Computed values

BN (space group F-43m), Mg on B's site next to a vacancy of N, charge -2 by DFT-r2SCAN (remark: such values missed their lab check; the ground state's spin is unsure) -> average initial-state N 1s core-level shift (CLS, binding-energy scale) from pristine bulk for 2 atoms in the shell 2.3 Å from the defect center, lower in value of the shell's 2 environments -2.88 eV, initial-state N 1s core-level binding energy shift relative to the pristine crystal for an atom 2.3 Å from the defect center (higher value of 2 inequivalent site types at that distance) -2.72 eV, N 1s binding energy shift from the defect-free crystal in the initial-state approximation, for one atom 2.6 Å from the defect centre (lower value of 2 site types at this distance) -2.46 eV, N 1s BE(defective) − BE(pristine), initial state only, 2-atom mean for the higher-valued of 2 kinds of site at 2.6 Å from the defect centre -0.90 eV, N 1s XPS binding energy shift from the pristine host (initial-state approximation, one atom 2.7 Å away from the defect center) -2.52 eV, N 1s XPS binding energy shift from the pristine host (initial-state approximation, one atom 3.0 Å away from the defect center) -1.01 eV
α-gallium(III) nitride, Ca–F complex (Ca$_{Ga}$–F$_{N}$), in the q = -1 charge state by DFT-r2SCAN (remark: such values missed their lab check) -> N 1s XPS binding energy shift from the pristine host (initial-state approximation, one atom 2.6 Å away from the defect center) -1.40 eV, N 1s XPS binding energy shift from the pristine host (initial-state approximation, one atom 2.9 Å away from the defect center) -0.29 eV, N 1s binding energy shift from the defect-free crystal in the initial-state approximation, for one atom 3.0 Å from the defect centre (lower value of 2 site types at this distance) -1.33 eV, initial-state N 1s core-level binding energy shift relative to the pristine crystal for an atom 3.0 Å from the defect center (higher value of 2 inequivalent site types at that distance) -0.46 eV, N 1s XPS binding energy shift from the pristine host (initial-state approximation, one atom 3.1 Å away from the defect center) -1.31 eV, N 1s XPS binding energy shift from the pristine host (initial-state approximation, one atom 3.4 Å away from the defect center) -0.29 eV